We ran r2SCAN+rVV10 on the reaction O-H* + ZnMe2 → O-ZnMe* + CH4 (first ligand exchange) on α-cristobalite SiO2(101) with 4.9 single silanols per nm² (1.63 nm² cell) and found that its zero-point correction to the activation barrier (from the adsorbed state) is -0.10 eV, its zero-point correction to the transition-state energy (relative to the separated reactants) is -0.06 eV, its zero-point correction to the adsorption energy before reaction is 0.04 eV and its zero-point correction to the reaction energy (from the separated reactants to the separated products) is 0.02 eV.
When the reaction O-H* + NbF5 → O-NbF4* + HF (first ligand exchange) on hydroxylated α-Al2O3(0001), with 15.3 bridging OH per nm² (1.37 nm² cell) is calculated with r2SCAN+rVV10 (remark: other bonds change too), the zero-point correction to the activation barrier (from the adsorbed state) is -0.07 eV.
We ran r2SCAN+rVV10 on the etch step (*Ge)3GeF + H2O(g) → (*Ge)2GeF(OH) + *GeH (H2O breaking the Ge-Ge back bond) on Ge(111), with one F on each top Ge atom (1.25 nm² cell) and found that its zero-point correction to the activation barrier (from the adsorbed state) is -0.15 eV, its zero-point correction to the transition-state energy (relative to the separated reactants) is -0.07 eV, its zero-point correction to the adsorption energy before reaction is 0.08 eV and its zero-point correction to the reaction energy (from the separated reactants to the product) is -0.01 eV.